With PBEsol on rescaled r2SCAN geometries, we obtain for nitrogen trapped by the aluminum vacancy in AlIr in Pm3̄m (nitrogen with 3 Al and 2 Ir in its coordination shell) (remark: not checked against measurements; the real crystal is probably full of vacancies, unlike this ideal one) an interstitial N–vacancy binding energy without zero-point correction (positive = attractive) of 0.10 eV and an energy released when the vacancy captures an interstitial N atom (positive if exothermic, with r²SCAN zero-point correction) of 0.09 eV. With RPBE on rescaled r2SCAN geometries, we obtain for nitrogen trapped by the rhodium vacancy in RhSi in Pnma (nitrogen with 3 Si and 1 Rh in its coordination shell) (remark: not checked against measurements) an interstitial N–vacancy binding energy without zero-point correction (positive = attractive) of 1.98 eV and an energy released when the vacancy captures an interstitial N atom (positive if exothermic, with r²SCAN zero-point correction) of 1.99 eV. Calculations on nitrogen trapped by the gold vacancy in Al₂Au in Fm3̄m (nearest neighbors of N: 4 Al) with DFT-r2SCAN (remark: not checked against measurements) yield an interstitial N–vacancy binding energy without zero-point correction (positive = attractive) of 2.46 eV and a vacancy trapping energy of interstitial nitrogen with zero-point correction (positive when trapping is favorable) of 2.46 eV. With r2SCAN+rVV10 on rescaled r2SCAN geometries, we obtain for nitrogen trapped by the aluminum vacancy in Al₃Ti in I4/mmm (lowest-energy Al site, N coordinated by 3 Al and 2 Ti) (remark: not checked against measurements) an interstitial N–vacancy binding energy without zero-point correction (positive = attractive) of 1.05 eV and an energy released when the vacancy captures an interstitial N atom (positive if exothermic, with r²SCAN zero-point correction) of 1.04 eV.